First-principles data

| Compound | Space group | Method | Result |
|---|---|---|---|
| AgLaOS | P4/nmm | r²SCAN shifted to the HSE06 gap | long-wavelength index of refraction 2.46; optical dielectric constant 6.04; optical constant n at 589 nm 2.62; birefringence in the long-wavelength limit 0.006; optical anisotropy Δn (589 nm) 0.007; energy at which direct absorption first reaches 1 per micrometre 2.42 eV |
| UPbO$_{4}$ | C2/c | r²SCAN shifted to the HSE06 gap with spin–orbit coupling | long-wavelength index of refraction 2.21; optical dielectric constant 4.89; optical constant n at 589 nm 2.29; birefringence in the long-wavelength limit 0.151; optical anisotropy Δn (589 nm) 0.157; Abbe number V$_{d}$ 20 |